DFT results

Crystal	Symmetry	Case	Method	Remark	Result
orthorhombic beryllium mercury sulfide BeHgS₂(010)	Pmn2₁	7.6 Å thick film	HSE	-	theoretical energy gap 2.36 eV
monoclinic strontium copper indium selenide SrCuInSe₃(010)	P2₁/m	8.1 Å thick film	HISS+SOC	-	E_vac − E_CBM 3.43 eV
tetragonal barium bismuth oxide Ba₇Bi₃O₂	I4/mmm	neutral Bi vacancy (9-fold site), 24 atoms/cell	r²SCAN	-	average nearest-neighbor outward relaxation at the defect site -0.066 Å; largest displacement magnitude among host-lattice atoms 0.467 Å
rhombohedral Mg₂Cd₃SeTe₄(112̄0)	R3m	9.0 Å thick film	GGA-PBEsol	-	surface energy σ 0.30 J m⁻²
trigonal indium aluminum nitride In₂AlN₃	P3m1	-	r²SCAN	-	theoretical largest gap near E_F 0.717 eV; theoretical occupied-unoccupied gap 0.717 eV
trigonal zirconium silicide Zr₅Si₃	P3̄1m	Sb at the Si position, 1/18 substitution	r²SCAN	-	cell length a 8.024 Å; c lattice constant 5.578 Å; average distance from the impurity site to the 11 nearest atoms 3.005 Å; change in cell volume per atom 0.938 %
β-MoGe₂	I4/mmm	-	WC	-	density of electronic states g(E) within roughly 0.4 eV on either side of the Fermi level 0.266 states/eV per atom
Tl2MnSnCl6	R-3	(11-20) surface, 11.1 Å film	HISS	not the ground state	IP 6.70 eV